{"formula": "Hf2Ta2WC5", "sg": "R-3m", "case": "Cr substituting for W, 1 in 4", "xc": "PBEsol", "remark": "doubtful", "substitutional energy [eV]": 0.20}
{"formula": "gamma-magnesium orthogermanate", "case": "Be-on-Mg substitution, 1 out of 8", "xc": "r²SCAN+D3(BJ)", "substitutional energy [eV]": 1.71}
{"formula": "MgZn3S2Se2", "sg": "P3m1", "case": "Ga substituting for Zn (site 4 of 6), 1 in 18", "xc": "AM05", "remark": "doubtful: it includes the strain energy of another functional's geometry", "substitutional energy [eV]": 1.27}
{"formula": "Hf2Ni2Pd2Sb4Ti", "sg": "P1", "case": "Co-on-Ni substitution (site 1 of 2), 1 out of 6", "xc": "r²SCAN+rVV10", "substitutional energy [eV]": 0.43}
{"formula": "AgCoRu6", "sg": "P4/mmm", "case": "Au-on-Co substitution, 1 out of 4", "xc": "SOGGA", "remark": "doubtful: it includes the strain energy of another functional's geometry", "substitutional energy [eV]": 1.24}
{"formula": "L12 Ni3Pt", "case": "Cu-on-Pt substitution, 1 out of 8", "xc": "BEEF-vdW", "remark": "doubtful: it includes the strain energy of another functional's geometry", "substitutional energy [eV]": 0.43}
{"formula": "Al9Mo2Pt", "sg": "R3", "case": "Zn-on-Al substitution (site 3 of 5), 1 out of 36", "xc": "PBEsol", "substitutional energy [eV]": 0.49}
{"formula": "fluorite-type nickel disilicide", "case": "Mg-on-Ni substitution, 1 out of 16", "xc": "SOGGA11", "substitutional energy [eV]": 2.65}
{"formula": "KRhTe2", "sg": "R-3m", "case": "Pt-on-Rh substitution, 1 out of 7", "xc": "PET-OMat-S (machine-learned potential)", "substitutional energy [eV]": 0.14}
{"formula": "ε-ditungsten carbide", "case": "Ti-on-W substitution, 1 out of 18", "xc": "r²SCAN+rVV10", "substitutional energy [eV]": -2.04}
{"formula": "O5Ti4", "sg": "I4/m", "case": "H-on-O substitution (4-fold site), 1 out of 20", "xc": "PBEsol", "substitutional energy [eV]": 5.33}
{"formula": "Ti7Nb3Ga3Sb3", "sg": "P-62m", "case": "Pb substituting for Sb, 1 in 6", "xc": "HSE06", "remark": "doubtful: it includes the strain energy of another functional's geometry", "substitutional energy [eV]": 1.47}